With r2SCAN meta-GGA, we obtain for a dilute F solute in TiMoN2 in Pmmn a heat of solution of F on N's site of -0.45 eV, a heat of solution of F on N's site at saturation of 3.49 eV and a change of volume by one atom of F on N's site of 4.3 Å³.